Computed values

r2SCAN+rVV10 run on 2H-WS2 (P63/mmc) with Sb on 1% of the S sites (3.7×10²⁰ cm⁻³), bulk layered crystal, periodic array of neutral dopants, at the undoped r2SCAN+rVV10 lattice, site symmetry 3m (remark: not checked against measurements) finished: mean nearest-neighbour distance of antimony = 2.726 Å, Sb off-centering distance = 0.41 Å, mean radius R1 of the replaced atom's first coordination shell in the dopant-free host = 2.409 Å